At the PBEsol level, Mg3PAs [Pmm2, No. 25] (ε_biax = +3% in the (010) plane) shows a lowest ω_opt(Γ) (< 0 if imaginary) of 97.99 cm^-1.